DFT results

r²SCAN predicts that ordered Sn0.5Ge0.5F3 (space group R-3, No. 148) has a ρ of 4.31 g/cm3 and a crystal binding energy relative to isolated atoms of 4.10 eV/atom.